Calculated properties

- sodium-doped CdTe (10^20.2 cm⁻³) codoped with chlorine (10^17 cm⁻³) and grown at T = 400 °C with anion share 0.3: VASP (PBEsol) (remark: in holes, at the solubility limit) log10 of the doping limit per cm³ 14.61
- Nb-doped MoSe2 (10^19.8 cm⁻³) grown at 1100 °C with an anion share of 0.76: VASP (PBEsol with hybrid band edges) (remark: in holes, at the solubility limit) log10 of the doping limit per cm³ 20.77
- aluminum-doped 4H-SiC with a doping concentration of 10^19.6 cm⁻³, annealed at 1200 °C after growth at 1800 °C, an anion share of 1 and a hydrogen pressure of 10^−1 bar: HSE06 defect energies in mass action (remark: hydrogen from H2 or its compound with the anion, whichever gives it the lower chemical potential; in holes, at the solubility limit) log10 of the doping limit per cm³ 18.66
- crystal of BP with beryllium doping of 10^19 per cm³, thermally annealed at 600 °C following 1100 °C growth at anion share 0.5 under hydrogen at 10^−1 bar: VASP (PBEsol) (remark: in holes, at the solubility limit) log10 of the doping limit per cm³ 19.55
- Ga-doped Ge (10^19.84 cm⁻³) grown at 880 °C: VASP (PBEsol with hybrid band edges) (remark: in holes, at the solubility limit) log10 of the doping limit per cm³ 20.65
- crystal of GaSb with zinc doping of 10^20.03 per cm³, thermally annealed at 400 °C following 675 °C growth at anion share 0.85 under hydrogen at 10^−3 bar: VASP (PBEsol with hybrid band edges) (remark: in holes, at the solubility limit) log10 of the doping limit per cm³ 20.42
- InP, doped with 10^16.95 cm⁻³ Mg, grown at 850 °C with anion share 0.7: VASP (PBEsol with hybrid band edges) (remark: in holes, at the solubility limit) log10 of the doping limit per cm³ 17.84
- GaAs-based alloy (GaP fraction: 40%, dopant: Be, doping level: 10^18.7/cm³, growth temp.: 850 °C, anion share: 0.7): VASP (PBEsol) (remark: in holes, at the solubility limit) log10 of the doping limit per cm³ 20.57
- SnS, doped with 10^20.4 cm⁻³ Na, grown at 300 °C with anion share 1 and 10^−2.5 bar of hydrogen, annealed at 275 °C: VASP (PBEsol with hybrid band edges) (remark: hydrogen from H2 or its compound with the anion, whichever gives it the lower chemical potential; in holes, at the solubility limit) log10 of the doping limit per cm³ 19.70
- AlGaN of 30% aluminum composition grown at 1200 °C and Δμ(N) = −1 eV with 10^19.25 silicon atoms per cm³: VASP (PBEsol, Makov-Payne) (remark: the most electrons that any dose of the donor gives) log10 of the doping limit per cm³ 20.46
- phosphorus-doped ZnTe (10^18.3 cm⁻³) codoped with chlorine (10^17 cm⁻³) and grown at T = 625 °C with anion share 0.8: VASP (PBEsol with hybrid band edges) (remark: in holes, at the solubility limit) log10 of the doping limit per cm³ 17.57
- crystal of ZnTe with arsenic doping of 10^18.1 per cm³, thermally annealed at 500 °C following 1000 °C growth at anion share 0.5 under hydrogen at 10^−1 bar: VASP (PBEsol with hybrid band edges) (remark: in holes, at the solubility limit) log10 of the doping limit per cm³ 19.23
- GaAs, doped with 10^18.3 cm⁻³ Zn, grown at 800 °C with anion share 0.94: VASP (PBEsol with hybrid band edges) (remark: in holes, at the solubility limit) log10 of the doping limit per cm³ 19.93
- solid solution of 50 mol% InP in GaP, Zn-doped at a level of 10^19.3 cm⁻³, grown under hydrogen (10^−1 bar, 1000 °C, anion share 0.6) and thermally annealed at 475 °C: VASP (PBEsol with hybrid band edges) (remark: in holes, at the solubility limit) log10 of the doping limit per cm³ 19.21
- 4H-SiC, doped with 10^20.7 cm⁻³ Al, grown at 2200 °C with anion share 1 and 10^−1 bar of hydrogen, annealed at 1200 °C: VASP (PBEsol with hybrid band edges) (remark: hydrogen from H2 or its compound with the anion, whichever gives it the lower chemical potential; in holes, at the solubility limit) log10 of the doping limit per cm³ 18.02
- B-doped Si (10^18.9 cm⁻³) grown at 1050 °C: HSE with exchange set by host (25% Si, 33% Ge) (remark: in holes, at the solubility limit) log10 of the doping limit per cm³ 19.38